gold silver silicide (Au5AgSi) [P4/mmm] | r²SCAN | E_form -0.04 eV per atom
VMoSi2Ge2 [Cm] | PBEsol | V/N 13.7 A^3/atom
SrAgZn2Al intermetallic [Imm2] | HSE06 (remark: doubtful: it includes the strain energy of another functional's geometry) | E_form -0.20 eV per atom
Ni5Cd intermetallic [P4/mmm] | r²SCAN+SOC | computed band gap 0.00 eV
stannite-type Cu2ZnSiTe4, (100) in-plane biaxial strain of +2.4% | HSE06 | computed minimum direct energy gap 1.042 eV; vs expt.: unstrained Cu2ZnSiTe4 (stannite, I-42m): band gap = 1.47 eV (300 K, direct)
MnPd2Pb intermetallic [Fm-3m] | HSE06 | computed band gap 0.00 eV
YCuIn3 intermetallic [I4mm] | LDA | E_form -0.33 eV per atom
Ag2CdSiS2Se2 [Fmm2] | PBEsol | direction-averaged hole mass mh (harmonic mean) 0.630 mₑ | VRH shear modulus G 16.79 GPa | E_VRH 46.25 GPa | Poisson's ratio (Hill) 0.377 | longitudinal sound velocity vl (polycrystalline) 4.062 km s⁻¹
PtIr2CuAl4 intermetallic [P4mm] | r²SCAN+D3(BJ) | V/N 13.3 A^3/atom
Ca2AgInTe4 [I-42m] | DD-r²SCANH | computed band gap 2.54 eV
γ-NaAlO2 | HSE06 | computed minimum direct energy gap 5.473 eV
InB3P3Sb [P3m1] | HSE06 | E_form 0.13 eV per atom